Ta5Mo2, (0001) thin film, ~13 Å thick ({111} of the parent cubic lattice), outermost Ta replaced by W by DFT-LDA => work function Φ 4.43 eV
Ta2NbSi3C6 [P3m1], neutral Nb-on-Si antisite defect (site 1 of 3), supercell size: 36 atoms, reference: pure elements by r2SCAN meta-GGA => formation enthalpy 0.82 eV
(101)-oriented Zr4CoGa surface [P4/mcc], 8.3-Å-thick slab by DFT (PBEsol) => average DOS within approximately ±0.2 eV of the Fermi level 1.262 states/eV per atom
(100)-oriented TiAu4 surface [I4/m], 6.5-Å-thick slab by r2SCAN meta-GGA => average DOS within approximately ±0.2 eV of the Fermi level 0.680 states/eV per atom